We ran DFT (r2SCAN) on Ca₂Zn₂In₃ in Cmcm and found that its E_form is -0.37 eV/atom. When C₂₄H₂₄N₆O₈S₂Zn in P1̄ is calculated with r2SCAN+rVV10, the E_form is -0.28 eV/atom. When NaCuNiF₆ in P3̄1c is calculated with r2SCAN+U, the E_form is -2.22 eV/atom. We ran DFT (r2SCAN) on K₂AgMgF₆ in P4/mmm and found that its E_form is -2.78 eV/atom. We ran r2SCAN+rVV10 on K2CaSnTe4 in I-42m and found that its E_form is -1.08 eV/atom. When Ni₉IrZn₂ in P4/mmm is calculated with DFT (r2SCAN), the E_form is -0.08 eV/atom. We ran r2SCAN+rVV10 on C₆H₁₂N₂O₄ in P2₁ and found that its E_form is -0.51 eV/atom. When LaNi₆As₄ in P6̄m2 is calculated with DFT (r2SCAN), the E_form is -0.46 eV/atom. We ran r2SCAN+rVV10 on Al₂SeSCl₂ in Cm and found that its E_form is -1.43 eV/atom. When Li₂CaRuCl₈ in P1̄ is calculated with r2SCAN+rVV10, the E_form is -1.70 eV/atom. We ran DFT (r2SCAN) on NaHg₃F₈ in Pm3̄m and found that its E_form is -1.70 eV/atom. When Mn₅Co₆Si in Immm is calculated with DFT (r2SCAN), the E_form is -0.24 eV/atom. When Ca₂NiSn₆ in Amm2 is calculated with DFT (r2SCAN), the E_form is -0.37 eV/atom. We ran DFT (r2SCAN) on EuBiVO5 in P-1 and found that its E_form is -2.52 eV/atom. When Ni3In4 in C2/m is calculated with DFT (r2SCAN), the E_form is -0.13 eV/atom. When CuAgZn₅ in P4/mmm is calculated with DFT (r2SCAN), the E_form is 0.00 eV/atom. We ran DFT (r2SCAN) on lambda-NdBO₃ and found that its E_form is -3.29 eV/atom. When K₆WP₄ in P6₃mc is calculated with r2SCAN+rVV10, the E_form is -0.55 eV/atom. When NiRhPd in Cm is calculated with DFT (r2SCAN), the E_form is 0.04 eV/atom. We ran DFT (r2SCAN) on Li₄Pa₃HfSe₈ in R3̄m and found that its E_form is -1.48 eV/atom. When Li₂₀Si₃P₃S₂₃Cl in Pm is calculated with DFT (r2SCAN), the E_form is -1.18 eV/atom. When C17H12Br2S5 in P-1 is calculated with r2SCAN+rVV10, the E_form is 0.07 eV/atom. When FrPaBr₆ in R3̄m is calculated with r2SCAN+rVV10, the E_form is -1.72 eV/atom. When La₂Ir₃PtP₄ in P4̄m2 is calculated with DFT (r2SCAN), the E_form is -1.12 eV/atom.